DFT-r2SCAN predicts that W₃Nb(110) surface in Fm3̄m (4.5 Å slab) has a surface energy of 3.2 J/m2. SOGGA predicts that the (110) surface of ZnBr₂ (zinc(II) bromide) in I4̄2d (8.2 Å slab) (remark: doubtful: it includes the strain energy of another functional's geometry) has a surface energy of 0.2 J/m2. PET-OMat-S (machine-learned potential) predicts that Ag₂CaS₂(112̄0) surface in P3̄m1 (4.1 Å slab) has a surface energy of 0.5 J/m2. DFT (LDA) predicts that AlPtY₂(110) surface in P4/mmm (12.5 Å slab) (remark: doubtful: it includes the strain energy of another functional's geometry) has a surface energy of 1.3 J/m2. DFT (LDA) gives ordered Ga₀.₂Al₀.₈P₀.₂As₀.₈(010) surface in Cm (8.0 Å slab) (remark: doubtful: it includes the strain energy of another functional's geometry) a surface energy of 0.9 J/m2. DFT-r2SCAN gives the (11-20) surface of HfZr2S6 in P-3m1 (7.0 Å film) a surface energy of 0.1 J/m2. PET-OMAD-S (machine-learned potential) gives AlAg₂(001) surface in C2/c (11.5 Å slab) a surface energy of 0.9 J/m2. DFT-r2SCAN predicts that TiZr₂Si₂(100) surface in P4/mbm (13.6 Å slab) has a surface energy of 2.4 J/m2. sX-LDA predicts that the (110) surface of CsBr2 in I4/mmm (13.8 Å film) (remark: doubtful: it includes the strain energy of another functional's geometry) has a surface energy of 0.1 J/m2. DFT-PBEsol predicts that L12 Fe₃Ge(111) surface (8.3 Å slab) has a surface energy of 1.9 J/m2. DFT-r2SCAN predicts that Pt₅V₄Ti(110) surface in P4/mmm (5.7 Å slab) has a surface energy of 2.5 J/m2. MACE-MPA-0 (machine-learned potential) gives Bi₂SbTe(101̄0) surface in R3̄m (4.0 Å slab) a surface energy of 0.3 J/m2. r²SCAN+SOC gives Zn₄Ba₃Ge₂(010) surface in C2/m (4.4 Å slab) (remark: doubtful: it includes the strain energy of another functional's geometry) a surface energy of 0.7 J/m2. DFT-HSE06 predicts that RuNbP(001) surface in Pnma (3.6 Å slab) (remark: doubtful: it includes the strain energy of another functional's geometry) has a surface energy of 2.7 J/m2. PET-OMat-S (machine-learned potential) predicts that the (10-10) surface of Sc3Rh2PdGa3 in P-62m (6.2 Å film) has a surface energy of 1.5 J/m2. DFT-HSE06 predicts that AgKSe(100) surface in P4/nmm (8.9 Å slab) has a surface energy of 0.3 J/m2. HSEsol predicts that Ag₂Sc₂C(101̄1) surface in R3̄m (11.2 Å slab) (remark: doubtful: it includes the strain energy of another functional's geometry) has a surface energy of 1.1 J/m2. DFT (LDA) predicts that AuPtCaSr(110) surface in F4̄3m (7.6 Å slab) (remark: doubtful: it includes the strain energy of another functional's geometry) has a surface energy of 0.8 J/m2. DFT-r2SCAN predicts that PbAg₂Br₄(110) surface in C2/m (4.2 Å slab) has a surface energy of 0.2 J/m2. DFT-HSE06 predicts that Rh₂MgSi(001) surface in Cmcm (14.0 Å slab) (remark: doubtful: it includes the strain energy of another functional's geometry) has a surface energy of 1.9 J/m2. DFT (LDA) gives PtSbAs(001) surface in P2₁/c (12.5 Å slab) (remark: doubtful: it includes the strain energy of another functional's geometry) a surface energy of 1.1 J/m2. MACE-MPA-0 (machine-learned potential) predicts that Ni₂Pt(100) surface in C2/m (7.7 Å slab) has a surface energy of 2.3 J/m2. DFT (LDA) predicts that IrAsTe(110) surface in P2₁/c (13.1 Å slab) (remark: doubtful: it includes the strain energy of another functional's geometry) has a surface energy of 1.7 J/m2. DFT-PBEsol predicts that the (100) surface of CsAsF4 in C2 (15.2 Å film) has a surface energy of 0.1 J/m2. rev-vdW-DF2 gives PtY₂Si(010) surface in Amm2 (4.0 Å slab) (remark: doubtful: it includes the strain energy of another functional's geometry) a surface energy of 1.5 J/m2. PET-OMat-S (machine-learned potential) gives Al₃Cr₂(110) surface in P4₁32 (9.1 Å slab) a surface energy of 1.9 J/m2. DFT-HSE06 predicts that CdMg₂N₂(110) surface in I4/mmm (6.6 Å slab) (remark: doubtful: it includes the strain energy of another functional's geometry) has a surface energy of 0.5 J/m2. DFT (LDA) gives Y₄MgTe₅(001) surface in I4/m (9.1 Å slab) (remark: doubtful: it includes the strain energy of another functional's geometry) a surface energy of 0.6 J/m2. DFT-HSE06 gives TiWC₂(101̄0) surface in P31m (5.9 Å slab) (remark: doubtful: it includes the strain energy of another functional's geometry) a surface energy of 2.4 J/m2. DFT-r2SCAN predicts that Zr₂N₂O(100) surface in C2/m (9.5 Å slab) has a surface energy of 1.1 J/m2. mBEEF gives AgPdCa₄(101) surface in P4/mcc (9.5 Å slab) (remark: doubtful: it includes the strain energy of another functional's geometry) a surface energy of 0.5 J/m2. SevenNet-l3i5+D3(BJ) (machine-learned potential) gives alpha-cristobalite beryllium difluoride(001) surface in P4₁2₁2 (5.0 Å slab) a surface energy of 0.9 J/m2.